| crystal | symmetry | functional | result |
|---|---|---|---|
| Sr2BiAlS5 | Cmc21 | DFT-r2SCAN | rms displacement along one axis at 0 K (Sr) 0.046 Å; rms displacement along one axis at 0 K (Bi) 0.035 Å; rms displacement along one axis at 0 K (Al) 0.052 Å; rms displacement along one axis at 0 K (S) 0.055 Å |
| AlPSe3S | P1 | r²SCAN+rVV10 | rms displacement along one axis at 0 K (Al) 0.054 Å; rms displacement along one axis at 0 K (P) 0.047 Å; rms displacement along one axis at 0 K (Se) 0.047 Å; rms displacement along one axis at 0 K (S) 0.056 Å |
| S₄SnSr₂ | Ama2 | r²SCAN+rVV10 | rms displacement along one axis at 0 K (Sr) 0.050 Å; rms displacement along one axis at 0 K (Sn) 0.039 Å; rms displacement along one axis at 0 K (S) 0.056 Å |
| Cu₂HgS₂Se₂Sn | C2 | DFT-r2SCAN | rms displacement along one axis at 0 K (Cu) 0.055 Å; rms displacement along one axis at 0 K (Hg) 0.044 Å; rms displacement along one axis at 0 K (Sn) 0.039 Å; rms displacement along one axis at 0 K (Se) 0.044 Å; rms displacement along one axis at 0 K (S) 0.052 Å |